First-principles data

Formula  Symmetry  Functional  Computed band-gap energy [eV]
BiGaPd2Hf2  P-4m2, No. 115  QSGW  0.4